Compound & Symmetry & System & Functional & Remark & Result \\
\hline
Ba2AuCu & Fm-3m & - & vdW-DF2 & doubtful & mean Fermi velocity ⟨v$_F$⟩ 4.458 10⁵ m/s \\
K2NiF4-type barium orthostannate & - & +4.5% uniaxial strain along [100], other dimensions held & DD-r²SCANH & - & computed lowest direct band-gap energy E$_{dir}$ 5.308 eV \\
cobalt cadmium indium germanide (Co$_4$CdInGe$_4$) & C2/m, #12 & - & HSE & doubtful: the cell and its end members may not have kept one structure & Co$_2$CdGe$_2$–Co$_2$InGe$_2$ mixing energy (P-3m1 endmembers as reference) -1.924 meV/atom \\
Mg-Sc-Zr compound MgScZr & P3m1, #156 & - & GGA-PBEsol & - & density of electronic states g(E) within roughly 0.2 eV on either side of the Fermi level 1.148 states/eV per atom; arithmetic mean of the Voigt and Reuss shear moduli 28.95 GPa; VRH-averaged elastic modulus E 74.78 GPa; C$_{11}$ 104.9 GPa; C$_{12}$ 50.08 GPa; C$_{13}$ 22.79 GPa \\
zirconium titanium hafnium nitride (ZrTiHfN$_3$) & Imm2, #44 & on the lattice of ZrTiNbN3 & GGA-PBEsol & - & mean NN distance 2.162 Å; mean bond length between the Hf site and its 6 nearest neighbours 2.194 Å \\
Cu2Sc2S3Te & C2 & - & vdW-DF3-opt2 & - & V/N 19.4 Å^3/atom \\
magnesium yttrium zirconium nitride (MgY$_2$ZrN$_4$) & I-42m, #121 & on the lattice of MgIn2ZrN4 & HSE & - & computed lowest direct band-gap energy E$_{dir}$ 3.256 eV \\
CaBr3 & P-1 & - & evGW0@PBEsol & - & computed lowest direct band-gap energy E$_{dir}$ 4.409 eV \\